Simulation summary

Within optB86b-vdW, ordered Hf0.5Zr1.5Au in P4mm is found to have a DOS within ~0.2 eV of EF of 0.500 states/eV per atom.

NpAsTe in P4/nmm was studied in HSE06, where its total magnetic moment per atom equals 1.1 μ_B/atom.

the Zr3VIn2C2(11-20) surface in P3m1 (6.5 Å film) was studied in LDA, where its DOS within ~0.2 eV of EF equals 0.751 states/eV per atom.

the LaYAg2(110) surface in P4/mmm (7.7 Å film) was studied in PBEsol, where its WF equals 3.2 eV.